Simulation summary

We ran HSE06 ΔSCF on r2SCAN+rVV10 geometries on a surface Hf atom (bonded to 6 O, and to O of the adsorbate; 1.6 Å below the adsorbate-free surface's top heavy atom; one of 2 alike) beside the adsorbed product of the step O-Hf(OMe)3* + H2O → O-Hf(OH)(OMe)2* + MeOH (earlier: Hf(OMe)4 monomer binds at O-H and loses OMe as MeOH) on hydroxylated m-HfO2(-111) slab with 2.3 singly coordinated and 2.3 bridge-bonded OH groups per nm² of surface (coverage 0.76 per nm²) (remark: its lab check passed, but had no case like this; its calibration, in a metal, may not carry over; the product may have lower forms; less sure for a transition metal in a compound) and found that its BE(Hf 4f7/2) relative to E_vac of the surface prior to adsorption (single-line experimental calibration) is 21.49 eV.